First-principles data

| Crystal | Symmetry | Case | Method | Remark | Surface energy [J/m2] |
|---|---|---|---|---|---|
| Pd5Se | C2/m | (111) slab | r2SCAN meta-GGA | - | 0.99 |
| AgHgBr3 | C2/m | (041) surface | r²SCAN+D4 | perhaps lowered by a distortion | 0.16 |
| Sc5As4Te | Immm | (105) slab | r²SCAN+rVV10 | - | 0.82 |
| NiRh3Zn4 | P4/mmm | (104) slab, non-spin-polarized | r2SCAN meta-GGA | - | 1.87 |
| AgAlSiSe4 | I-4 | (100) slab | r²SCAN+rVV10 | - | 0.76 |
| AgCu16Mg8Ge7Te32 | I-42m | (101) slab | r²SCAN+rVV10 | - | 0.55 |
| ErCu2Ge2 | I4/mmm | (103) slab | r2SCAN meta-GGA | - | 1.05 |
| Zr4GaN2 | P63/mmc | (0001) surface | DFT (PBEsol) | - | 1.97 |